Computed values

crystal & symmetry & case & method & remark & result \\
\hline
PtSe$_{2}$ & - & 2D slab, bilayer, 0° twist, Se atop Pt & HSEsol & - & ionization energy 5.70 eV \\
CoCuAs4 & P-1 & - & SCAN & doubtful: it includes the strain energy of another functional's geometry & formation energy -0.08 eV per atom \\
NbMoSSeTe$_{2}$ & P3m1, trigonal & (1,1) superlattice & rev-vdW-DF2 & - & formation energy -0.60 eV per atom \\
InSbSe$_{2}$Te & - & 2D slab & HSE06 & - & calculated band gap 1.09 eV \\